Compound, Symmetry, Theory, Remark, Total magnetic moment per atom [μ_B/atom]
Ba8ScHf3Ta4O24, "P3m1, trigonal", r2SCAN meta-GGA, the magnetic order is undecided, 0.0